Simulation summary

Formula, Space group, System, Theory, net spin moment [μB/atom]
(11-20)-oriented BaCoF6 surface, R-3m, 3.6 Å thick layer, r²SCAN+SOC, 0.62